Crystal & Space group & System & Theory & Remark & Minimum optical phonon frequency ω_min at the Γ point (imaginary modes negative) [1/cm] \\
\hline
ordered In0.75Al0.25P0.25As0.75 & R3m, rhombohedral & - & MACE-MPA-0 (machine-learned potential) & - & 37.48 \\
WV6O12 & R-3, rhombohedral & - & r2SCAN meta-GGA & - & 160.6 \\
AlGa2NAs2 & I-4m2, tetragonal & pressure: 5 GPa & DFT (PBEsol) & - & 60.79 \\
SnRhCo2Y2 & C2/m, monoclinic & - & r2SCAN meta-GGA & doubtful: it relaxed to a cell whose proportions differ from the given one's by over 8% & 92.03 \\